free pair of neutral platinum and bismuth atoms, lowest electronic state found, the interaction energy over the bare nuclei's repulsion / scalar-relativistic r²SCAN (remark: not checked against measurements) / screening function at r = 1 Å 0.00427 / screening function at r = 1.1 Å 0.00301
H⁻ production by DEA to gas-phase NiPr2 with (CH3)2CHNC(CH3)2 as the neutral fragment, parent molecule: diisopropylaminyl radical / PBE0-D3(BJ)//ωB97X-D3(BJ) (remark: not checked against measurements) / 0 K thermochemical limit for the reaction 0.68 eV
gas-phase reaction GaH2(nPr) → GaH + C3H8 / transition-state theory on r²SCAN-D4//PBE0-D3(BJ) (remark: not checked against measurements) / lg(k∞/s⁻¹) at T = 200 °C -9.4 / lg(k∞/s⁻¹) at T = 300 °C -5.5 / lg(k∞/s⁻¹) at T = 400 °C -2.7
AsGaIn≡As• centre near the interface of Al2O3 on As-terminated In0.5Ga0.5As(001), 1.3 Å into the In0.5Ga0.5As from interface 1, the upper As-terminated (001) face of In0.5Ga0.5As against Al2O3, total charge +1, reaction: As-H + H on an anion → bare As + H2 / r2SCAN (remark: one path at one site in one model; the reactants have a lower arrangement; a lower spin state wasn't relaxed; only H's modes are counted; not checked against measurements) / zero-point vibrational energy (ZPVE) correction to the forward barrier height, with H -0.200 eV / zero-point vibrational energy (ZPVE) correction to the forward barrier height, deuterium case -0.141 eV / ZPE(transition state) − ZPE(final state) for hydrogen -0.065 eV / ZPE correction to the reverse activation energy (D) -0.046 eV / ZPE correction to the reaction energy (H) -0.134 eV / ZPE correction to ΔE_rxn with D in place of H -0.095 eV
amorphous-phase InGaZnO4, O atom (bonded to 2 In and 1 Ga at 1.85 to 2.19 Å) (the lower in coupling of 2 such), defect-free, quenched sample 1 / r2SCAN (remark: such values missed their lab check; a learned potential made the glass) / ¹⁷O quadrupole coupling constant (C_Q) 4.11 MHz / quadrupolar asymmetry parameter η_Q 0.70
the gas-phase dissociative ionization e⁻ + SnMe3(OSiMe3) → SnMe2(OSiMe3) + CH3⁺ + 2 e⁻ / r²SCAN-D4//ωB97X-D3(BJ) (remark: not checked against measurements) / 0 K thermochemical limit for the reaction 12.80 eV
*CH2C → *CH2 + *C on δ-Ni2Si(100) (Ni-terminated, cell axes b < a < c) / harmonic transition-state theory on rev-vdW-DF2 (remark: this method missed its lab check on barriers) / log10 k_fwd (s⁻¹) at 200 °C -4.1 / log10 k_fwd (s⁻¹) at 300 °C -1.2 / log10 k_fwd (s⁻¹) at 400 °C 0.9 / log10 k_b (s⁻¹ per site, unit coverages) at 300 °C 8.6
ZrB2 in #191, AlB2-type structure, in shear on (0001) along [2-1-10], other stresses relaxed / RPBE / shear component of the Cauchy stress at an imposed shear strain of 21% 37.4 GPa